DFT results

ZnB2O4 (C2/c)
functional: r2SCAN
calculated band gap: 5.19 eV

TiTa2Nb3 (P4/mmm), +3% strain applied along the [110] axis
functional: HSE06
remark: without LO-TO splitting
highest zone-center phonon: 211 cm-1

Ba2Fe2Rh2As3P (C2)
functional: PBEsol
remark: without LO-TO splitting
highest zone-center phonon: 409 cm-1

K3MgCoBiO6 (C2)
functional: MS1
remark: doubtful: the run may have ended in a false, metastable or unconverged electronic or spin state
magnetic moment: 0.08 μB/atom

CsVS2 (C2/c)
functional: PBEsol
density of states within about 0.2 eV of the Fermi level: 0.576 states/eV per atom
spin polarisation near the Fermi level: -48.60 %
shear modulus (Hill average): 9.39 GPa
Young's modulus (Hill average): 24.41 GPa
largest spin moment on one atom: 0.334 μB
Poisson's ratio (Hill average): 0.300

Hf5Cr (Cmmm)
functional: HSE06
calculated band gap: 0.00 eV

CsAg2YCl6 (R-3)
functional: r2SCAN
electron effective mass: 0.52 m_e

Sc6AgAuIn4 (I4/mmm)
functional: HSE06
density of states within about 0.4 eV of the Fermi level: 0.523 states/eV per atom

BiSeO (I4/mmm), -1% strain applied along the [001] axis
functional: SCAN+rVV10
volume: 20.3 Å³/atom

Cs2SeN2 (R-3m)
functional: LDA
bulk modulus: 20 GPa

AgZn2I5 (P1)
functional: PBEsol
remark: doubtful: it relaxed to a cell whose proportions differ from the given one's by over 8%
electron effective mass: 0.29 m_e

Au2Br3Cl (Pm), at 8 GPa
functional: rVV10
remark: without LO-TO splitting
highest zone-center phonon: 242 cm-1